Computed values

Within HSE03, a (110)-oriented surface of FeRuZrSc (F-43m, No. 216) (4.5 Å thick film) is found to have a work function of 3.69 eV.
The (11-20) surface of CaIr2O6 (P-31m) (5.2 Å film) was studied in DFT-r2SCAN, where its work function equals 5.81 eV.
Within DFT (LDA), a (100)-oriented surface of Cu7Ag (I4/mmm, No. 139) (9.1 Å thick film) is found to have a work function of 4.84 eV.
Within DFT-r2SCAN, a (101)-oriented surface of ZnZr2Mg2 (I4/mmm, No. 139) (9.3 Å thick film) is found to have a work function of 3.39 eV.
A (10-10)-oriented surface of AgW6 (R-3, No. 148) (6.9 Å thick film) was studied in DFT-PBEsol, where its work function equals 4.69 eV.
Within DFT-PBEsol, a (10-10)-oriented surface of Sn2GaLa6 (P-62m, No. 189) (21.2 Å thick film) is found to have a work function of 2.81 eV.
Within HISS, a (100)-oriented surface of InAg (P21/m, No. 11) (9.7 Å thick film) (remark: doubtful) is found to have a work function of 4.25 eV.
A (11-20)-oriented surface of BiRu2O6 (P-31m, No. 162) (10.4 Å thick film) was studied in DFT-HSE06, where its work function equals 5.54 eV.
Bromine incorporated on the selenium sublattice (Br_Se) (2-fold site) in a sheet of SbGaSe2Te (1 out of 8) was studied in DFT-PBEsol (remark: doubtful), where its work function equals 5.07 eV.
Within AM05, a (110)-oriented surface of Sn2InPd2RhY3 (Amm2, No. 38) (5.3 Å thick film) is found to have a work function of 3.04 eV.
Within DFT-r2SCAN, the (110) surface of MnIr4 (I4/m) (12.7 Å film) (remark: not the ground state) is found to have a work function of 5.17 eV.
The (11-20) surface of Mg2Ni3In (P63/mmc) (7.6 Å film) was studied in r2SCAN+rVV10, where its work function equals 3.90 eV.